{"compound": "MgVO3", "space_group": "Cmcm", "system": "Mo substituting for Mg, 16.7% Mo", "method": "rMS-RPBEl", "computed largest energy gap near the Fermi level [eV]": 0.612, "computed energy gap between occupied and unoccupied states [eV]": 0.586}